Task: estimate the r²SCAN result for Cl on C's site next to a vacancy of Si in 4H-SiC in P63mc (on the hexagonal site of Si and the quasi-cubic site of C, net spin 1 μB at charge +2 and 2 μB at charge +1) (remark: the spin is unsure; may be a broken-symmetry spin state; such values missed their lab check).
Answer: emission width at 0 K (electron capture at charge +2) 0.33 eV

Q: What does HISS give for the complex formed by a Pt substitutional and a Te substitutional in diamond cubic Si (total magnetic moment 0 μB for q = +2 and 1 μB for q = +1) (remark: such values missed their lab check)?
A: The emission width at 0 K (electron capture at charge +2) is 0.12 eV and the emission width at 0 K (hole capture at charge +1) is 0.13 eV.

Q: What does DD-r²SCAN give for interstitial W in monoclinic HfO2 in P21/c (net spin 1 μB at charge +1 and 0 μB at charge 0) (remark: the spin is unsure; the host also self-traps holes; such values missed their lab check)?
A: The emission width at 0 K (hole capture at charge 0) is 0.48 eV.

Q: What does DD-r²SCAN give for Cr at the Ti position in anatase TiO2 in I41/amd (total magnetic moment 2 μB for q = 0 and 3 μB for q = -1) (remark: such values missed their lab check)?
A: The emission width at 0 K (electron capture at charge 0) is 0.64 eV.

Task: estimate the DD-r²SCAN result for the complex formed by C at the N position and a vacancy on the Al sublattice in 2H-AlN (spin magnetic moments of 0 and 1 μB in charge states 0 and -1, respectively, metastable in charge state -1) (remark: it has rearranged away from the named sites; one charge is never the lowest (negative U); the same atoms are lower as another defect; such values missed their lab check).
Answer: emission width at 0 K (electron capture at charge 0) 0.64 eV and emission width at 0 K (hole capture at charge -1) 0.67 eV

Q: What does HISS give for C on N's site next to a vacancy of N in beta-Si3N4 in P63/m (on the N site with 3 Si neighbours at a mean 1.73 Å and the N site with 3 Si neighbours at a mean 1.74 Å, net spin 0 μB at charge +2 and 1 μB at charge +1, in a metastable form at charge +1) (remark: one charge is never the lowest (negative U); such values missed their lab check)?
A: The emission width at 0 K (electron capture at charge +2) is 0.63 eV.

Task: estimate the HSE result for C at the O position in ordered Hf0.5Zr0.5O2 in Pc (on the O sublattice with 2 Hf and 2 Zr neighbours, average bond length 2.19 Å, total magnetization 0 μB for q = +4 and 1 μB for q = +3, in a metastable structure at q = +4) (remark: it has rearranged away from the named sites; such values missed their lab check).
Answer: emission width at 0 K (electron capture at charge +4) 0.55 eV

Q: What does HISS give for Pb on Ga's site in beta-Ga2O3 in C2/m (on the Ga site with 6 O neighbours at a mean 2.00 Å, net spin 1 μB at charge 0 and 0 μB at charge -1) (remark: one charge is never the lowest (negative U); the host also self-traps holes; such values missed their lab check)?
A: The emission width at 0 K (hole capture at charge -1) is 0.55 eV.

Task: estimate the DD-r²SCAN result for the complex formed by Cd at the Ga position and a vacancy on the Ga sublattice in wurtzite GaN (spin magnetic moments of 0 and 1 μB in charge states 0 and -1, respectively, metastable in charge state -1) (remark: the same atoms are lower as another defect; a lower electronic state was found; such values missed their lab check).
Answer: emission width at 0 K (electron capture at charge 0) 0.45 eV and emission width at 0 K (hole capture at charge -1) 0.44 eV

Task: estimate the HISS result for the complex formed by Ga at the Si position and a vacancy on the Ge sublattice in zincblende Si0.5Ge0.5 in F-43m (atomically ordered alloy, net magnetization 1 μB/cell (q = 0), 2 μB/cell (q = -1)) (remark: the same atoms are lower as another defect; the spin is unsure; such values missed their lab check).
Answer: emission width at 0 K (electron capture at charge 0) 0.12 eV

Task: estimate the DD-r²SCAN result for Os at the Ti position in tetragonal SrTiO3 (total magnetic moment 3 μB for q = +1 and 2 μB for q = 0) (remark: depends on the cell's size; may include a distortion of the host itself; such values missed their lab check).
Answer: emission width at 0 K (hole capture at charge 0) 0.54 eV